DFT results

HSE12s predicts that hexagonal NiB (nickel boride) in #194 has a density of electronic states g(E) within roughly 0.2 eV on either side of the Fermi level of 0.286 states/eV per atom and a Fermi-surface average of vF of 7.117 10⁵ m/s.

rSCAN predicts that orthorhombic TiRuW2N4 (titanium ruthenium tungsten nitride) in #25 has a density of electronic states g(E) within roughly 0.2 eV on either side of the Fermi level of 0.425 states/eV per atom.

LDA predicts that tetragonal Os6AlSi (osmium aluminum silicide) in #123 has a density of electronic states g(E) within roughly 0.2 eV on either side of the Fermi level of 1.421 states/eV per atom.

LDA gives tetragonal Rh2ZnIn intermetallic in #123 (+2% biaxial strain in the (110) plane, other dimensions held) a density of electronic states g(E) within roughly 0.2 eV on either side of the Fermi level of 0.352 states/eV per atom and a Fermi-surface average of vF of 5.678 10⁵ m/s.